At the rev-vdW-DF2 level, the reaction SiCl4* → SiCl3* + Cl* on Si-terminated CoSi2(111) precovered with 3.4 acac per nm² (1.49 nm² cell, acac: acetylacetonate) (remark: this method missed its lab check on clean surfaces' barriers; the surface itself rearranges; the layer rearranges into a lower form than its reference; the layer has a lower arrangement that the search missed; the barrier may be too high, as the path starts above the reactants' lowest state; counts from the reactant's rearranged layer; the top may be too high, as its layer is in a higher form than the reactant's; the barrier may be too low, as DFT didn't follow the whole path) shows an Ea from the adsorbed reactant of 1.13 eV.
At the HISS level, an O vacancy holding one H in amorphous In-Sn oxide (In:Sn = 1:1) (Fermi level at the conduction band minimum, against ½O2 and ½H2) (remark: a learned potential made the glass; not checked against measurements) shows a formation energy standard deviation among defect sites, charge +1 of 0.42 eV.
At the rev-vdW-DF2 level, the band of the antisymmetric N-C stretch of CH3 bonded to N (mixed with the rock of CH3 bonded to N; the lower in wavenumber of 2 such; one mode per cell) at the reacting site after the step SiMe3(NMe2) → SiMe3* + NMe2* on bare W(110) (1.1 nm² cell) (remark: the product may have lower forms) shows an average interatomic distance in the bonds that stretch of 1.478 Å.
At the r2SCAN+rVV10//rev-vdW-DF2 level, H transfer to the surface (SiH₃Cl* → SiH₂Cl* + H*) on the Si-terminated NiSi₂(111) slab with a preadsorbed Cl layer of 9.5 atoms nm⁻² (1.15 nm² cell) (remark: the same calculation in rev-vdW-DF2 missed its lab check on clean surfaces' barriers; the surface itself rearranges; the layer rearranges into a higher form than its reference, and a lower one may exist) shows an Ea from the adsorbed reactant of 1.92 eV, an Ea,rev (from separately adsorbed products) of 1.27 eV and an apparent activation energy relative to the gas-phase reactant of 1.67 eV.
According to DD-PBE0 on HSE06 geometries, the C_{O}–Nb_{Zr} complex in baddeleyite (zirconium oxide) (charge -2, spin 1/2, on the O site with 4 Zr at a mean 2.21 Å, about C1 symmetry, nucleus: O with 2 Zr at 2.03 to 2.12 Å and 1 Nb at 2.11 Å, 2.11 Å from the atom with the most spin) has an a_iso(¹⁷O) of 3.40 MHz, a ¹⁷O dipolar hyperfine coupling T (A∥ = a_iso + 2T) of -1.90 MHz, a ¹⁷O quadrupolar coupling constant CQ of -1.13 MHz and a net unpaired spin inside the atomic Voronoi polyhedron of 0.028 electrons.
According to ωB97M-V/C-PCM//B3LYP-D4, the reaction of the OH⁻ anion with Si(OH)₂F–OSiH₃ (model compound for SiO₂) that cleaves the Si–O linkage in water (6 further explicit waters, etchant at 1 mol/L, associative path) (remark: this method missed its lab check; the change with temperature is unreliable) has a log₁₀(k_TST/s⁻¹) per bond (80 °C, [etchant] = 1 M) of 4.2.
At the r2SCAN on HSE06 geometries level, the Zn_{Al}–Zr_{Al} complex in wurtzite aluminium nitride [P6₃mc, #186] (charge +1, spin 1/2, about Cs symmetry, nucleus: N with 3 Al at 1.85 to 1.88 Å and 1 Zn at 1.96 Å, 3.3 Å from the atom with the most spin, mean of 2 alike) shows a ¹⁴N NQCC of 1.11 MHz and a net unpaired spin inside the atomic Voronoi polyhedron of 0.062 electrons.
According to DFT-HSE06, the Nb_{Hf}–Fᵢ complex in monoclinic hafnium dioxide [P2₁/c, #14] (charge +1, spin 1/2, about C1 symmetry, nucleus: F with 2 O at 2.09 to 2.34 Å and 3 Hf at 2.23 to 2.42 Å, part of the defect, 2.09 Å from the atom with the most spin) (remark: in a test radical the isotropic part was over 25% off the all-electron value) has a smallest-magnitude principal value of the ¹⁹F hyperfine tensor of 135 MHz, a principal fluorine-19 hyperfine coupling of intermediate magnitude of 140 MHz, a ¹⁹F principal hyperfine coupling constant (largest in magnitude) of 680 MHz and a core-polarization contribution to the isotropic ¹⁹F hyperfine constant of -125 MHz.
According to r2SCAN+rVV10, a C atom (bonded to 3 H and C; one of 3 alike) of intact adsorbed tBuCOOH on clean Co(0001) surface (coverage 1.19 per nm²) has a r(C-H) of 1.09 Å, a carbon–carbon bond length of 1.53 Å and a height along the surface normal, measured from the adsorbate-free slab's topmost heavy atom of 5.4 Å.
According to ωB97X-V, the WHCl₄ + SiH₄ → WH₂Cl₃ + SiH₃Cl TS (ligand exchange, gas phase) (doublet path) has a length of the developing silicon–chlorine bond of 2.40 Å and a Mayer bond order of the forming Si-Cl bond of 0.58.
At the HSE06 on r2SCAN geometries level, an In atom (neighbours O at 2.08, 2.10, 2.13 and 2.23 Å; H at 1.89 Å; nearest metal In at 3.15 Å; 1.89 Å from the defect) at an O vacancy holding one H (charge 0; as H on metal; the missing O was bonded to 2 In and 1 Ga; nearest metals Ga at 2.0 Å, In at 2.0 Å, In at 2.1 Å, In at 3.7 Å and Ga at 3.7 Å) in amorphous In-Ga oxide (In:Ga = 1:1) (remark: not checked against measurements; a learned potential made the glass; it may ionize in a larger cell; this method's Ga and In couplings were 30 to 70% too small in two measured radicals; the isotropic part lacks core polarization; this form is never the stable one in HSE06) shows an A_iso(¹¹⁵In) of -85.0 MHz, a principal hyperfine parameter Aii of ¹¹⁵In (smallest in magnitude) of -53.0 MHz, a ¹¹⁵In HFCC (intermediate-magnitude principal component) of -99.0 MHz and a ¹¹⁵In hyperfine coupling tensor principal component (largest in magnitude) of -103 MHz.
At the PBE0-D3(BJ)//ωB97X-D3(BJ) level, the gas-phase ion-pair formation e⁻ + W(CO)4(thf) → W(CO)3(thf)⁻ + CO⁺ + e⁻ (thf: tetrahydrofuran) (remark: not checked against measurements) shows a thermochemical threshold Eth(0 K) of 15.09 eV.